According to HSE06, a Si interstitial (Si_i) in hexagonal lanthanum oxide has a distance from the Si atom to its nearest neighbour, O (charge +4) of 1.62 Å, a distance from the Si atom to its nearest neighbour, O (charge +2) of 1.70 Å and a distance from the Si atom to its nearest neighbour, O (charge 0) of 1.75 Å.